Simulation summary

We ran GGA-PBEsol on the band of the twist of CH2 bonded to C and Si (mixed with the rock of CH3 bonded to C; the higher in wavenumber of 2 such; one mode per cell) at the reacting site after the step O-H* + Si(nPr)(OMe)3 → O-Si(nPr)(OMe)2* + MeOH on SiO$_{2}$(101) (α-cristobalite, 4.9 single silanols/nm²) (cell area 1.6 nm²) (remark: not checked against measurements; the product may have lower forms; rough, from few k-points) and found that its per-cell infrared absorption intensity summed over x and y in the surface plane is 7.4 km/mol. We ran r²SCAN+rVV10 on the band of the wag of PH2 bonded to Si (one mode per cell) at the reacting site after the step PH3(g) → PH2* + H* (at the two atoms of one dimer (bare Si and bare Si)) on Si(001)-2×1 surface without adsorbates (cell area 2.4 nm²) (remark: not checked against measurements; this method's intensities are noisy on Si and Ge, and weak ones by twofold or more; the product may have lower forms) and found that its infrared band strength per cell for out-of-plane polarisation is 1.3 km/mol.